amorphous SiO2 with 4.1 OH per nm², reaction O-H* + HfCpCl3 → O-Hf(C5H5)Cl2* + HCl (HfCpCl3 = trichloro(cyclopentadienyl)hafnium) at a full inhibitor layer of acetic acid (bound by AcOH + OH* → C2H3O2* + H2O; 3.4 per nm²), less one molecule per cell,, 1.45 nm² cell by HSE06-D3(BJ)//r2SCAN+rVV10 (remark: not checked against measurements; one patch of a glass that a learned potential made; the slab has a lower form) -> apparent barrier (transition state vs. separated reactants) -0.24 eV, activation energy E_a referenced to the adsorbed state 0.72 eV, change in transition-state energy due to the inhibitor (inhibited − uninhibited, most favorable site on each) 0.27 eV, reaction energy with the products still adsorbed, referenced to the separated reactants -0.57 eV, ΔE, separated reactants → separated products -0.19 eV